Simulation summary

When BaSm2ZnO5 in Pnma, #62 is calculated with HSE06 hybrid DFT (remark: 4f moments left out), the net magnetic moment μ is 0.00 μB/atom.

We ran r2SCAN meta-GGA on Cu5Co3O8 in R-3m, #166 and found that its net magnetic moment μ is 0.00 μB/atom.

When DyAu2In in Fm-3m is calculated with DFT (PBE), the bulk modulus B is 92 GPa.

When HfCuGa in P-6m2 is calculated with DFT (PBE), the formation enthalpy is -0.39 eV atom⁻¹.

When Pb2Mg5Se7 in R-3m is calculated with HSE06 hybrid DFT, the calculated Eg (direct) is 2.10 eV.

When Fe2SbSe4Br in I4/m, #87 is calculated with r²SCAN+rVV10, the mass density is 5.18 g/cm^3 and the atomisation energy per atom is 3.46 eV atom⁻¹.

We ran r2SCAN meta-GGA on Rb2SnO2 in P212121 and found that its formation enthalpy is -1.44 eV atom⁻¹.

When K2RhS2 in Immm, #71 (double counting: following, kelvin: 600) is calculated with PBEsol+DMFT at 600 K, the magnetic-ion contribution to the states at the poorer edge of that gap is 0.0 %.